According to ωB97M-V//ωB97X-D3(BJ), the CCl⁻ + N dissociation channel of isolated ClCN⁻ (parent molecule: cyanogen chloride) (remark: not checked against measurements) has an E$_{diss}$ at 0 K of 7.70 eV.
At the ωB97M-V//ωB97X-D3(BJ) level, the gas-phase dissociation Nb(NtBu)F⁻ → Nb(NtBu)⁻ + F (remark: not checked against measurements; a ground state's spin is unsure) shows an E$_{diss}$ at 0 K of 6.32 eV.
At the ωB97M-V//ωB97X-D3(BJ) level, the gas-phase dissociation MoO2MeCl⁺ (rearranged) → MoO2Cl⁺ + CH3 (remark: not checked against measurements) shows an E$_{diss}$ at 0 K of 3.08 eV.
According to ωB97M-V//ωB97X-D3(BJ), removal of a neutral OH fragment from NbO(OH)⁺ in vacuum to leave NbO⁺ (remark: not checked against measurements) has an E$_{diss}$ at 0 K of 4.39 eV.
According to ωB97M-V//ωB97X-D3(BJ), the gas-phase dissociation SnEtCl2⁻ → SnEtCl⁻ + Cl (remark: not checked against measurements) has an E$_{diss}$ at 0 K of 4.47 eV.
According to ωB97M-V//ωB97X-D3(BJ), the gas-phase dissociation HfCp(OH)⁺ → Hf(OH) + Cp⁺ (remark: not checked against measurements) has an E$_{diss}$ at 0 K of 6.53 eV.
According to ωB97M-V//ωB97X-D3(BJ), bond cleavage in isolated Co(SiH$_3$)(CO)$_4$⁻ giving Co(SiH$_3$)(CO)$_3$⁻ + CO (remark: not checked against measurements; the double hybrid and the other functionals disagree) has an E$_{diss}$ at 0 K of 0.11 eV.
At the ωB97M-V//ωB97X-D3(BJ) level, the gas-phase reaction ZrOF⁻ → ZrF + O⁻ (remark: not checked against measurements; a ground state's spin is unsure) shows an E$_{diss}$ at 0 K of 7.53 eV.